compound & symmetry & system & functional & remark & net moment [μB per atom] \\
\hline
Ru3Ga & Fm-3m & - & LDA (VWN) & - & 0.24 \\
U2TlSe6 & Immm & +1.2% biaxial strain in the (001) plane & LDA & doubtful: the k-mesh, or the interpolation on it, may be too coarse & 0.39 \\